First-principles data

calcite-type indium borate
functional: r2SCAN
Fröhlich electron–LO-phonon coupling constant α for the conduction band: 1.97
binding energy of the large electron polaron: 125.6 meV
hole Fröhlich coupling constant α: 4.51
large hole polaron binding energy: 298.0 meV
average energy of the polar LO modes: 62 meV
electronic dielectric constant used for the polaron calculation: 3.42

tetragonal potassium tetrafluorobromate (space group #140)
functional: r2SCAN
Fröhlich electron–LO-phonon coupling constant α for the conduction band: 5.95
hole Fröhlich coupling constant α: 32.17
average energy of the polar LO modes: 40 meV
electronic dielectric constant used for the polaron calculation: 2.26
static dielectric constant ε_0 in the Fröhlich polaron model: 5.6

BeGeN2 (space group Pmc21)
functional: r2SCAN
Fröhlich electron–LO-phonon coupling constant α for the conduction band: 0.60
binding energy of the large electron polaron: 64.1 meV
hole Fröhlich coupling constant α: 1.23
large hole polaron binding energy: 132.0 meV
electronic dielectric constant used for the polaron calculation: 4.90
static dielectric constant ε_0 in the Fröhlich polaron model: 9.2

LiCu4Br5 (space group Imm2)
functional: r2SCAN
Fröhlich electron–LO-phonon coupling constant α for the conduction band: 0.90
binding energy of the large electron polaron: 21.2 meV
hole Fröhlich coupling constant α: 2.16
large hole polaron binding energy: 52.1 meV
electronic dielectric constant used for the polaron calculation: 4.37
static dielectric constant ε_0 in the Fröhlich polaron model: 6.4